Simulation summary

half-Heusler NbRuSb (F-43m) by r²SCAN -> crystallographic density Dx 8.96 g cm⁻³, E_compound − E_competing phases -218 meV/atom, energy of cohesion 5.62 eV/atom
rhombohedral perovskite CsGeI3 by HISS -> HISS-predicted energy gap 1.26 eV, computed excess of the smallest direct bandgap over the fundamental bandgap at the HISS level 0.00 eV; vs experimental value: band gap = 1.63 eV
La2SbTe (R-3m) by GGA-PBEsol -> crystallographic density Dx 6.60 g cm⁻³, N(EF) 0.46 per eV per atom
KSrCl3 (P3m1) by HSE06 -> computed electronic band gap 6.11 eV